DFT results

compound & system & theory & remark & out-of-plane IR intensity per cell [km/mol] \\
\hline
surface-hydroxylated α-Al2O3(0001) with bridge-bonded OH at an areal density of 15.3 nm⁻² & band of the symmetric Si-C stretch of CH3 bonded to Si (one mode per cell) at the reacting site before the step O-SiMe3* + ZnEt2 → O-ZnEt* + SiMe3Et (earlier: SiMe3(NMe2) binds at O-H and loses NMe2 as HNMe2), cell covering 1.4 square nanometres & DFT (PBEsol) & not checked against measurements & 4.9 \\